formula & system & method & remark & result \\
\hline
amorphous SiO2 with 4.1 Si-CH3 per nm² & one impact of a neutral 35 eV Ar atom, incident along the normal, on a line that passes 0.98 Å from H 1.2 Å above the top and 1.54 Å from H 1.4 Å above the top, slab at 0 K, at the moment of the greatest force on the projectile & r2SCAN molecular dynamics & the total energy wasn't well conserved; one trajectory, not a mean; a learned potential made the glass & kinetic energy of the projectile 12.90 eV \\
(100)-oriented Si slab with a 2×1 reconstruction and every dimer atom singly terminated by Br & one impact of a neutral 25 eV Xe atom, incident along the normal, on a line that passes 0.93 Å from Br 2.1 Å above the top and 0.70 Å from Si at the top, slab at 0 K, depths below the host's highest atom, negative above it & r2SCAN molecular dynamics & one trajectory, not a mean & kinetic energy of the projectile (at 65 fs) 6.46 eV; kinetic energy of the projectile (at 85.4 fs) 5.44 eV; kinetic energy of the projectile (at 139.3 fs) 2.57 eV; kinetic energy of the projectile (at 223.3 fs) 0.35 eV; kinetic energy of the projectile (at 301.3 fs) 2.37 eV; kinetic energy of the projectile (at 367.3 fs) 2.57 eV \\
pristine monoclinic HfO$_{2}$(-111) & one impact of a neutral 25 eV Ar atom, incident at 30° from the normal, on a line that passes 1.97 Å from O 1.0 Å below the top and 0.48 Å from Hf 1.5 Å below the top, slab at 0 K, depths below the host's highest atom, negative above it & r2SCAN molecular dynamics & one trajectory, not a mean & kinetic energy of the projectile (at 37.4 fs) 4.97 eV; kinetic energy of the projectile (at 41.6 fs) 6.65 eV; kinetic energy of the projectile (at 59.2 fs) 13.35 eV; kinetic energy of the projectile (at 67.3 fs) 13.39 eV; kinetic energy of the projectile (at 75.4 fs) 13.36 eV; kinetic energy of the projectile (at 91.6 fs) 13.34 eV \\